Q: What does vdW-DF-C09 give for PtMoSe3Te (Cm, No. 8) (at 1.5 GPa)?
A: The electronic DOS in a window of about ±0.2 eV centered on the Fermi energy is 0.673 states/eV per atom.

Task: estimate the DFT-HSE06 result for ZrPbSe3 (Pnma, No. 62).
Answer: calculated energy gap 1.60 eV